Computed values

With GGA-PBEsol, we obtain for a (110)-oriented surface of Hf2Nb2CN3 in P2/m, #10 (13.3 Å film) a workfunction of 3.62 eV.

With HISS, we obtain for a (11-20)-oriented surface of NiAgCu2In2 in P3m1, #156 (6.6 Å film) (remark: doubtful: the cell's symmetry or starting geometry may have kept it from a lower structure) a workfunction of 4.35 eV.

Calculations on a (001)-oriented surface of SrIrIn2 in Cmcm, #63 (16.1 Å film) with r²SCAN+SOC yield a workfunction of 3.80 eV.

With LDA, we obtain for a (10-10) film of Sr2Zn6Ga3 (about 13 Å thick (on the ordered crystal's own axes)) a workfunction of 3.05 eV.